Calculated properties

At the HSE06 ΔSCF on r2SCAN+rVV10 geometries level, a Cl atom (bonded to Si, and to Hf of the surface) of intact adsorbed SiMe3Cl on fluorinated monoclinic HfO2(001), with 7.6 bridging F per nm² (coverage 0.95 per nm²) (remark: not checked against measurements; one of several forms of this termination; the surface is metastable, as it has a lower form; at best metastable, as a reacted form is lower) shows a core-level Cl 2p3/2 binding-energy shift (relative to Cl bonded to Si in gaseous SiMe3Cl) of 0.35 eV.
At the LAK on r2SCAN geometries level, an In atom (bonded to 4 O and 1 H; to 5 O without the defect; 2.12 Å from the defect) at an O vacancy holding one H (charge +1; as H on metal; the missing O was bonded to 1 In and 2 Ga; nearest metals Ga at 1.9 Å, In at 2.2 Å, Ga at 2.4 Å, Ga at 2.9 Å and Ga at 3.5 Å) in amorphous In-Ga-O with In:Ga = 1:1 (remark: such values missed their lab check, which had only other elements; a learned potential made the glass) shows a quadrupole coupling C_Q of ¹¹⁵In of 141 MHz.